DFT results

Calculations on cubic lanthanum gallate with DFT (PBEsol) yield a CBM effective mass of 0.56 m0.

With r2SCAN meta-GGA, we obtain for beta-germanium nitride [P6₃/m] a CBM effective mass of 0.25 m0.

Calculations on trigonal GaBP₂ [P3m1] with GLLB-SC yield a CBM effective mass of 0.32 m0.

With r2SCAN meta-GGA, we obtain for tetragonal ordered MgS₀.₅Te₀.₅ [P4/mmm] a CBM effective mass of 0.28 m0.

Calculations on an ultrathin sheet of ordered Sn₀.₇₅Ge₀.₂₅S₂ (+2% uniaxial strain along a shortest lattice vector) with DFT (PBEsol) yield a CBM effective mass of 0.40 m0.

With PBE+D3, we obtain for orthorhombic ordered Cd₀.₂₅Zn₀.₇₅Se₀.₁₂₅S₀.₆₂₅Te₀.₂₅ [Cmm2] (+1% biaxial strain in the (001) plane) a CBM effective mass of 0.12 m0.

Calculations on Ge3Si3N8 [Cc] (at 5 GPa) with r2SCAN+D3(BJ) yield a CBM effective mass of 0.40 m0.

With DFT-LDA, we obtain for cubic ordered PbHf₀.₅Ti₀.₅O₃ [Fm3̄m] a CBM effective mass of 0.75 m0.